Compound & Space group & Functional & Result \\
\hline
SnPb3STeSe2 & Pmm2 & GGA-PBEsol & mean distance from Se to its 6 nearest neighbours 3.068 Å \\
Na$_2$SnZrSe$_2$S$_2$ & P2/m, no. 10 & r²SCAN & mean distance from Se to its 6 nearest neighbours 2.868 Å; mean distance from S to its 6 nearest neighbours 2.879 Å \\